Compound & Symmetry & Functional & Volume [Å^3/atom] \\
\hline
Sb$_2$SeS$_2$ & Pnma, orthorhombic & r²SCAN+rVV10 & 26.3 \\